Computed values

Formula & Space group & Functional & Number of electrons in occupied 5s states per In atom & Band center ε_5s − E$_F$ of occupied In states [eV] & Number of electrons in occupied 5p states per In atom & Number of electrons in occupied 5s states per Sn atom & Band center ε_5s − E$_F$ of occupied Sn states [eV] & Number of electrons in occupied 5p states per Sn atom \\
\hline
InSnBi2 & P4/mmm & r2SCAN+rVV10 & 1.5 & -4.45 & 1.6 & 1.8 & -6.50 & 2.3 \\